cesium hexachlorogermanate [Fm-3m], Ga(Ge) | r²SCAN+rVV10 with HSE06 band edges | unpaired electrons (charge +1) 0.00 | unpaired electrons (charge 0) 1 | unpaired electrons (charge -1) 0.00
ZnGa2GeN4 [I-42m], N vacancy | r²SCAN with HSE06 band edges | unpaired electrons (charge +3) 0.00 | unpaired electrons (charge +2) 1 | unpaired electrons (charge +1) 0.00 | unpaired electrons (charge 0) 1 | unpaired electrons (charge -1) 0.00